| crystal | symmetry | system | method | remark | result |
|---|---|---|---|---|---|
| rock salt AlN with Mg on 6.25% of the cation sites and Mo on 2.08% of the cation sites | - | stress-free, one quasi-random Al44Mg3MoN48 cell | r²SCAN+rVV10 | - | mean net Bader charge of Al 2.54 e; mean net Bader charge of Mg 1.71 e; mean net Bader charge of Mo 2.39 e; mean net Bader charge of N -2.49 e |
| N vacancy near the Si3N4/GaN interface, polar faces of GaN | - | 1.8 Å into the amorphous Si3N4 from interface 2, the N face, (000-1), of GaN against Si3N4, at a site bonded to 3 Si | HSE06 hybrid DFT | one site in one model; a metastable level; this method missed its lab check; includes rebonding | trap energy ET − Ev in GaN band-edge reference, vertical transition 0 → +1 1.73 eV; structural relaxation energy after vertical charging, q = 0 to q = +1 1.32 eV; offset ΔQ of the potential energy minima in the configuration coordinate diagram, +1/0 3.7 amu^½ Å |
| N(CH3)2 adsorbed on Mo(321) precovered with 7.2 C per nm² | - | 1.67 nm² cell | rev-vdW-DF2 | this method missed its lab check on clean surfaces; the surface itself rearranges | ΔEf (vs. CH4(g), NH3(g), H2(g)) -0.42 eV |
| a single Cr adatom at an A step (with a square microfacet) of Au(111) | - | - | r²SCAN+rVV10 | - | step attachment energy at the ascending step edge, relative to the terrace (negative if bound to the step) -0.797 eV |
| amorphous In-Zn oxide (In:Zn = 1:3) | - | Zn atom (bonded to 4 O; 3.38 Å from the defect) (the higher in shift of 2 such) at interstitial H (charge -1; as H on metal; nearest metals Zn at 1.7 Å, Zn at 1.8 Å, Zn at 2.4 Å, Zn at 3.0 Å and Zn at 3.3 Å) | r2SCAN meta-GGA | not checked against measurements; a learned potential made the glass; it may ionize in a larger cell; usually not the lowest form at this charge; without the cell's charged background, about 0.2 eV higher per unit of positive charge; with the core hole its sign may differ | initial-state Zn 1s binding energy relative to the average for zinc in the defect-free film 0.31 eV; initial-state contribution to the Zn 1s binding energy shift, referenced to the same atom with no defect present 0.03 eV |
| bare zinc-blende ZnS(110) | - | etch step (*Br)(*SH)2ZnBr → the surface without it + ZnBr2(g) (ZnBr2 leaving; once the site has reacted with 2 HBr), 1.22 nm² cell | HSE06-D3(BJ)//r²SCAN+rVV10 | not checked against measurements; no saddle was found | activation energy 1.41 eV |
| Re on W's site in amorphous W4N | - | mean over sites | r2SCAN meta-GGA | a learned potential made the glass | Bader effective charge of Re, positive for electron loss -0.46 e; Bader volume of Re 17.6 Å^3; magnetic moment of Re 0 μ_B; first-neighbour distance of the Re atom 2.35 Å |
| elemental silicon | Fd-3m | Ta_Si at the 90° Shockley partial, Burgers vector 1/6⟨112⟩, line along ⟨110⟩, glide plane (111), core structure: glide set, with the double-period reconstruction, one defect per 15.4 Å of line | r2SCAN meta-GGA | this method missed its lab check | Eb to the dislocation (q = 0, Eb > 0 attractive) 1.36 eV; Eb to the dislocation (q = +1, Eb > 0 attractive) 1.33 eV; Eb to the dislocation (q = -1, Eb > 0 attractive) 1.36 eV |
| diffusion of the pair of substitutional Mg and a vacancy on Al sites along the Σ3 (112)[1-10] symmetric tilt grain boundary in CsCl-type IrAl | - | - | r2SCAN meta-GGA | not checked against measurements | [1-10] migration barrier 2.52 eV; [11-1] migration barrier 3.36 eV; migration barrier along the easiest direction, referenced to bulk -0.37 eV; migration barrier in the easiest direction minus the bulk's, plus the segregation energy -0.04 eV |
| hafnium(IV) silicate | I41/amd | Si_Hf–Si_Hf, charge +3, spin 3/2, about C1 symmetry, nucleus: Si with 4 O at 1.60 to 1.70 Å, 1.7 Å from the atom with the most spin | PBEsol on HSE06 geometries | the isotropic part lacks core polarization | Si-29 contact hyperfine constant 10.5 MHz; anisotropic part b of the silicon-29 hyperfine interaction (where A∥ = a + 2b) -0.26 MHz |
| a Si vacancy near the interface of SiO2 on Si0.75Ge0.25(001) strained to Si | - | 7.8 Å into the Si0.75Ge0.25 from interface 1, at a site bonded to 1 Ge + 3 Si | HSE06 hybrid DFT | one site in one model; this method missed its lab check | isotropic HFCC (29Si) of the atom with the largest spin population, charge state +1 -107.3 MHz |
| bare AlN(10-10) | - | ordered monolayer of the thiol C6HF5S (R-SH → RS* + H*, R = pentafluorophenyl, H* on a surface anion), 4.32 molecules per nm², 2 per cell | BEEF-vdW on rev-vdW-DF2 geometries | not checked against measurements | ΔE_rxn per molecule (vs uncoated surface + gas, negative if favourable) -2.83 eV |
| ZnInGaO4 | R3m | Ce on Zn's site, ordered model, charge +2, no free-carrier scattering, averaged over directions | PBEsol (partly with r²SCAN force constants) + T-matrix and Boltzmann transport | the same calculation in r2SCAN missed its lab check on dopants that give free carriers; the defect's scattering is probably a little low; the real, disordered material conducts heat much less well | kL (300 K, defect conc. 1e17 cm⁻³) 22.7 W m-1 K-1; lattice thermal conductivity at 300 K for a defect concentration of 1 × 10¹⁸ cm⁻³ 22.4 W m-1 K-1; lattice thermal conductivity at 300 K for a defect concentration of 1 × 10¹⁹ cm⁻³ 20.1 W m-1 K-1; κph (T = 300 K, N_def = 1 × 10²⁰ cm⁻³) 13.5 W m-1 K-1; phonon heat conductivity for 1 × 10²¹ defects per cubic centimeter at 300 K 6.06 W m-1 K-1 |
| amorphous oxide with a metal composition of In:Ga:Zn = 2:3:1 | - | Ga atom (with a share of the trapped electrons; neighbours O at 1.86, 1.92, 2.01 and 2.35 Å; nearest metal In at 2.76 Å; 3.54 Å from the defect) at an O vacancy holding one H (charge -1; as H on metal; the missing O was bonded to 2 In, 1 Ga and 1 Zn; nearest metals In at 2.1 Å, Zn at 2.1 Å, Ga at 2.3 Å, In at 2.9 Å and Ga at 3.4 Å) | r2SCAN meta-GGA | a learned potential made the glass; it may ionize in a larger cell; metals trap two of the electrons, and in HSE06 such forms are almost never as stable as charge +1 | ns(defect) − ns(no defect) within the same atom's sphere 0.12 |
| second transition state in the aqueous oxidation of the Ge-Ge bond of Ge(OH)F2-GeH3 (a cluster model of germanium) by HO2⁻ | - | 3 further explicit waters, etchant at 1 mol/L, multistep oxidation; at this point: Ge-O forms and O-O breaks | B3LYP-D4/C-PCM | - | length of the Ge–Ge bond to the leaving group 3.423 Å; imaginary-mode frequency νi (magnitude) 470 cm^-1; length of the partially formed Ge-O bond 2.141 Å; forming bond–leaving group bond angle 29 ° |
| monoclinic zirconium(IV) oxide | - | Cl_O–Y_Zr, charge -1, spin 1/2, on the O site with 3 Zr at a mean 2.09 Å, about C1 symmetry, nucleus: Zr with 6 O at 2.09 to 2.29 Å and 1 Cl at 2.46 Å, with the most spin | HSE06 hybrid DFT | - | spin-up minus spin-down electron count in the atom's Voronoi cell 0.398 electrons; atomic s spin population ρs (PAW sphere) 0.031 electrons; integrated d spin density inside the atomic PAW sphere 0.293 electrons; Nf↑ − Nf↓ in the atom's PAW sphere 0.001 electrons |